Compound & Symmetry & System & Theory & Remark & Result \\
\hline
Ca$_{3}$CuSi$_{2}$ & Pnma, no. 62 & (102) surface & r²SCAN+rVV10 & - & surface energy σ 0.88 J m-2 \\
CuGa$_{3}$As$_{2}$Te$_{2}$ & C2, no. 5 & - & r²SCAN+rVV10 & - & calculated VBM–CBM gap 0.52 eV \\
Pt$_{2}$Se$_{3}$ & R$\bar{3}$m, no. 166 & neutral Se monovacancy (V$_{Se}$) & r²SCAN+rVV10 & - & vacancy-induced change in total magnetic moment 0.00 μB \\
Sr$_{2}$CuSi & Amm2, no. 38 & - & DFT-r2SCAN & - & net magnetic moment μ 0.12 Bohr magnetons per atom \\
As$_{2}$Te$_{2}$S & P2$_{1}$/c, no. 14 & - & the study of doping limits (r²SCAN+rVV10, against HSE06's band edges) & - & Fermi-level limit for hole doping, measured upward from the top of the valence band 0.00 eV; E$_{C}$ − E$_{F}$ at the n-type doping limit 0.22 eV \\
Cu$_{3}$Ga$_{3}$Te$_{4}$Se$_{2}$ & C2, no. 5 & (11$\bar{1}$) surface & r²SCAN+rVV10 & - & surface energy σ 0.50 J m-2 \\
Cd15NiSi16N32 & P1 & - & DFT-r2SCAN & the magnetic order is undecided & net magnetic moment μ 0.03 Bohr magnetons per atom \\
Sr2LaBiO6 & P21/c & - & DFT-HSE06 & - & calculated direct band gap 4.03 eV; calculated E$_{g}$ (with SOC) 3.65 eV; density ρ 6.53 g/cm3; E$_{compound}$ − E$_{competing}$ phases -13 meV atom⁻¹ \\
Ti$_{4}$TaGe$_{3}$ & P$\bar{3}$1m, no. 162 & (2$\bar{1}$$\bar{1}$2) surface & DFT-r2SCAN & - & surface energy σ 1.97 J m-2 \\
Mo$_{16}$Ni$_{31}$Os & Fmm2, no. 42 & - & DFT-r2SCAN & - & G 102 GPa; modulus of elasticity 271 GPa \\
Sr$_{3}$Al$_{3}$Ge$_{2}$SbO$_{14}$ & P321, no. 150 & neutral Al monovacancy (V$_{Al}$), aluminum chemical potential at its upper limit & DFT-r2SCAN & - & formation enthalpy 12.68 eV \\
YMnSn2 & Pbam & - & DFT-r2SCAN & - & net magnetic moment μ 0.94 Bohr magnetons per atom \\
KHo2CuSe4 & Cmcm & - & r²SCAN+rVV10 & - & enthalpy of formation -1.76 eV atom⁻¹ \\
ThTaN$_{3}$ & Pnma, no. 62 & - & DFT-HSE06 & - & V/N 13.4 Å3/atom \\
Ba$_{4}$Nb$_{14}$O$_{23}$ & Cmmm, no. 65 & interstitial C (C$_{i}$) & DFT-r2SCAN & - & binding energy of an extra carbon atom to the host lattice 0.31 eV; partial atomic volume of a single added C atom 6.3 Å3; change in the cell's net magnetic moment due to a single carbon interstitial 0.00 μB \\
SmCrTeO$_{6}$ & P$\bar{3}$1c, no. 163 & - & r²SCAN+U & - & enthalpy of formation -2.39 eV atom⁻¹ \\